Simulation summary

bare Rh(111), surface Rh atom (bonded to H and 9 Rh; level with the adsorbate-free surface's top heavy atom; one of 4 alike) beside reacted PH3 (split into HP (on Rh) and 2 × H (on Rh)), coverage 1.01 per nm² / RPBE ΔSCF on r2SCAN+rVV10 geometries (remark: its lab check passed, but had no case like this; other products may be lower) / Rh 3d5/2 XPS peak position on a Fermi-referenced binding-energy scale calibrated with one measured line 306.81 eV / ΔBE(Rh 3d5/2) vs. the substrate peak -0.41 eV